Al4P3As (space group Amm2), -3.6% biaxial strain in the (001) plane by LDA => lowest zone-center optical phonon frequency (negative if imaginary) 67.39 cm-1
Ga5AlN6 (space group P3m1), -2.4% biaxial strain in the (10-10) plane by r2SCAN => lowest zone-center optical phonon frequency (negative if imaginary) 79.57 cm-1, one-third of the trace of the high-frequency dielectric tensor 5.082, long-wavelength refractive index n$_{∞}$ averaged over polarisation directions 2.254
ordered Hg$_{0.5}$Zn$_{0.5}$Se (space group R$\bar{3}$m, #166), on the lattice of PbZnSe2 by PET-MAD-S 1.6 (machine-learned potential) => lowest zone-center optical phonon frequency (negative if imaginary) -92.91 cm-1
SiGe7 (space group P-43m) by SevenNet-l3i5 (machine-learned potential) => lowest zone-center optical phonon frequency (negative if imaginary) 83.99 cm-1
Li2Bi2SO3 (space group Imm2) by MACE-MPA-0+D3(BJ) (machine-learned potential) => lowest zone-center optical phonon frequency (negative if imaginary) -74.27 cm-1
ThSb2 (space group P4/nmm), +0.75% biaxial strain in the (110) plane by PET-OMat-S (machine-learned potential) => lowest zone-center optical phonon frequency (negative if imaginary) 45.22 cm-1
LiCuBi$_{2}$S$_{6}$ (space group R3, #146) by MACE-MPA-0 (machine-learned potential) => lowest zone-center optical phonon frequency (negative if imaginary) 56.41 cm-1
Mn$_{3}$AuZn$_{2}$ (space group Cmmm, #65) by MACE-MPA-0 (machine-learned potential) => lowest zone-center optical phonon frequency (negative if imaginary) 87.81 cm-1